Computed values

Formula	Symmetry	Functional	Result
SrCu2O3	Cmmm	GGA-PBEsol	D(E) averaged from about 0.2 eV below to about 0.2 eV above EF 0.307 states/eV per atom
HfTa₃O₈	R-3	GGA-PBE	average volume per atom 10.9 A^3/atom